DFT results

compound  symmetry  system  method  remark  total energy with respect to the Fdd2 structure [meV atom⁻¹]
cristobalite-like GeSe2  I-42d  -  PET-OMAD-S (machine-learned potential)  doubtful: it includes the strain energy of another functional's geometry  1.970
Cs2Se (cesium selenide)  Pnma, orthorhombic  initial space group P21/c  DFT-r2SCAN  -  -66.22